DFT results

HfPtPd2Te8 (P3m1), neutral Te interstitial, 36-atom cell by r2SCAN-L -> mean density of states in a window of roughly ±0.4 eV centred on E_F 0.406 states/eV per atom
Tl2Fe3S4 (C2/m), neutral Fe-on-Tl antisite, 36-atom cell, from the pure elements by r²SCAN (remark: doubtful: the cells may be in different spin or electronic states, so their differences needn't come from the stated change) -> E_form -4.14 eV